Formula  Space group  Case  observed  Theory  Result
monoclinic BiNa2S2ScSe2  P2/m, #10  under biaxial strain of +0.5% in the (001) plane  -  HSE06  photon energy at which the absorption coefficient reaches 10 μm⁻¹ 3.259 eV; reflectivity R(λ = 589 nm) 23.00 %; index of refraction at 589 nm 2.843; extinction coefficient k at 589 nm 0.000; index of refraction at 193 nm 1.535; extinction coefficient k at 193 nm 2.129
K3Zn2F7  I4/mmm  -  -  DD-RSH-CAM  photon energy at which the absorption coefficient reaches 10 μm⁻¹ 12.57 eV; reflectivity R(λ = 589 nm) 2.185 %; index of refraction at 589 nm 1.347; extinction coefficient k at 589 nm 0.000; index of refraction at 193 nm 1.377; extinction coefficient k at 193 nm 0.000
cubic boron nitride  -  +2.4% shear, axes [110] and [001]  unstrained BN (cubic (zincblende), F-43m): refractive index = 2.117 (at 589 nm, 300 K)  r²SCAN  photon energy at which the absorption coefficient reaches 10 μm⁻¹ 9.438 eV; reflectivity R(λ = 589 nm) 12.75 %; index of refraction at 589 nm 2.111; extinction coefficient k at 589 nm 0.000; index of refraction at 193 nm 2.337; extinction coefficient k at 193 nm 0.000
BaZrGeO5  C2/c  -  -  HLE17  photon energy at which the absorption coefficient reaches 10 μm⁻¹ 4.936 eV; reflectivity R(λ = 589 nm) 9.931 %; index of refraction at 589 nm 1.920; extinction coefficient k at 589 nm 0.000; index of refraction at 193 nm 1.884; extinction coefficient k at 193 nm 0.913
tetragonal Cs2FGaH4  P4/mmm, #123  in the unit cell of Cs2AlH4F  -  GGA-PBEsol  photon energy at which the absorption coefficient reaches 10 μm⁻¹ 3.559 eV; reflectivity R(λ = 589 nm) 10.78 %; index of refraction at 589 nm 1.977; extinction coefficient k at 589 nm 0.013; index of refraction at 193 nm 1.900; extinction coefficient k at 193 nm 0.735
orthorhombic AuO7S2Ta  Cmcm, #63  -  -  DD-r²SCANH  photon energy at which the absorption coefficient reaches 10 μm⁻¹ 5.379 eV; reflectivity R(λ = 589 nm) 10.52 %; index of refraction at 589 nm 1.960; extinction coefficient k at 589 nm 0.000; index of refraction at 193 nm 2.421; extinction coefficient k at 193 nm 0.500
tetragonal AlKO4Si  I-4, #82  under biaxial strain of -0.5% in the (001) plane  unstrained AlKO4Si (kaliophilite): refractive index = 1.532 (at 589 nm)  mBEEF  photon energy at which the absorption coefficient reaches 10 μm⁻¹ 7.363 eV; reflectivity R(λ = 589 nm) 4.042 %; index of refraction at 589 nm 1.503; extinction coefficient k at 589 nm 0.000; index of refraction at 193 nm 1.679; extinction coefficient k at 193 nm 0.004
monoclinic Cu2Se3Si  Cc, #9  (100) biaxial strain, ε_∥ = +4.5%, ε_⊥ = 0  -  r²SCAN  photon energy at which the absorption coefficient reaches 10 μm⁻¹ 1.123 eV; reflectivity R(λ = 589 nm) 29.19 %; index of refraction at 589 nm 2.919; extinction coefficient k at 589 nm 1.064; index of refraction at 193 nm 2.234; extinction coefficient k at 193 nm 1.851
rhombohedral cobalt titanium chloride (CoTiCl6)  R-3, #148  -  -  r²SCAN  photon energy at which the absorption coefficient reaches 10 μm⁻¹ 2.023 eV; reflectivity R(λ = 589 nm) 27.99 %; index of refraction at 589 nm 3.104; index of refraction at 193 nm 1.567; extinction coefficient k at 193 nm 0.513
Hg3ZnS3Te  Pm  -  -  r²SCAN  photon energy at which the absorption coefficient reaches 10 μm⁻¹ 2.101 eV; reflectivity R(λ = 589 nm) 26.02 %; index of refraction at 589 nm 2.999; extinction coefficient k at 589 nm 0.470; index of refraction at 193 nm 2.279; extinction coefficient k at 193 nm 1.730
orthorhombic AsO16P2SbSc4  Immm, #71  -1.2% strain applied along the [010] axis  -  r²SCAN  photon energy at which the absorption coefficient reaches 10 μm⁻¹ 5.103 eV; reflectivity R(λ = 589 nm) 12.75 %; index of refraction at 589 nm 2.111; extinction coefficient k at 589 nm 0.005; index of refraction at 193 nm 2.348; extinction coefficient k at 193 nm 0.795
trigonal Al3As4In3P2  P3m1, #156  -  -  r²SCAN  photon energy at which the absorption coefficient reaches 10 μm⁻¹ 2.452 eV; reflectivity R(λ = 589 nm) 31.62 %; index of refraction at 589 nm 3.557; extinction coefficient k at 589 nm 0.203; index of refraction at 193 nm 1.360; extinction coefficient k at 193 nm 2.605